Within PBEsol+D3, BaSrMgS2I2 (I4mm) is found to have a volume of 29.0 Å³/atom.

Within r2SCAN meta-GGA, tetragonal In$_{7}$AlAs$_{8}$ (I-4m2, #119) is found to have a lattice constant a of 8.566 Å and a lattice constant c of 12.09 Å.